Crystal & Method & Remark & Result \\
\hline
single Au adatom on a freestanding 1T-SnSe$_2$ monolayer & HSE06 hybrid DFT & such sites, shapes and spins missed their lab check & vertical height of Au above the outermost atomic layer of the monolayer, charge state 0 0.20 angstrom; net Bader charge of Au in the 0 charge state -0.11 e; spin magnetic moment per supercell, charge state -1 0.0 Bohr magnetons; minimum Au–Se distance for defect charge -1 2.52 angstrom; vertical height of Au above the outermost atomic layer of the monolayer, charge state -1 0.22 angstrom; net Bader charge of Au in the -1 charge state -0.12 e \\
an adatom of Au on free-standing monolayer MoS2 (2H) under 2% biaxial compression & HSE06 hybrid DFT & such sites, shapes and spins missed their lab check & vertical height of Au above the outermost atomic layer of the monolayer, charge state 0 2.38 angstrom; net Bader charge of Au in the 0 charge state -0.05 e; spin magnetic moment per supercell, charge state -1 0.0 Bohr magnetons; minimum Au–S distance for defect charge -1 2.81 angstrom; vertical height of Au above the outermost atomic layer of the monolayer, charge state -1 2.21 angstrom; net Bader charge of Au in the -1 charge state -0.28 e \\